r²SCAN gives an In atom (neighbours O at 2.06, 2.06, 2.09, 2.18 and 2.23 Å; nearest metal Zn at 2.89 Å; 3.54 Å from the defect) at an O vacancy holding one H (charge 0; as H on metal; the missing O was bonded to 1 In and 2 Ga; nearest metals Ga at 1.6 Å, In at 2.1 Å, Ga at 2.4 Å, In at 3.5 Å and Zn at 3.5 Å) in a-InGaZnO4 (low density, 5.53 g/cc) (remark: a learned potential made the glass; this form is never the stable one in HSE06) a net s spin on the atom (in its PAW sphere) of 0.001 electrons, a net p spin on the atom (in its PAW sphere) of 0.003 electrons and a net d spin on the atom (in its PAW sphere) of 0.003 electrons. HSE predicts that Cu in an interstitial position in alpha-quartz silica [P3_221] (total magnetic moment 1 μB for q = 0 and 0 μB for q = -1, metastable configuration at q = 0) (remark: one charge is never the lowest (negative U); such energies were too low in their lab check) has a vertical emission energy if radiative (electron capture at charge 0) of 2.80 eV, a vertical photoionization energy (electron release from charge -1) of 5.12 eV, a vertical emission energy if radiative (hole capture at charge -1) of 2.70 eV and a vertical photoionization energy (hole release from charge 0) of 5.03 eV.